formula & symmetry & method & result \\
\hline
monoclinic Ba2Pd2Se3S & Pm & r²SCAN & mean distance from S to its 2 nearest neighbours 2.368 Å; mean distance from Se to its 2 nearest neighbours 2.492 Å \\
Ge2Te3S & C2 & GGA-PBEsol & mean distance from S to its 2 nearest neighbours 2.257 Å; mean distance from Te to its 2 nearest neighbours 2.626 Å \\
triclinic Si2SeS & P1 & r2SCAN+rVV10 & mean distance from S to its 2 nearest neighbours 2.155 Å \\
monoclinic InAlS2 & C2/m & r²SCAN & mean distance from S to its 2 nearest neighbours 2.246 Å \\
monoclinic Hg4SeS3 & Pm & r2SCAN+D3(BJ) & mean distance from S to its 2 nearest neighbours 2.383 Å; mean distance from Se to its 2 nearest neighbours 2.487 Å \\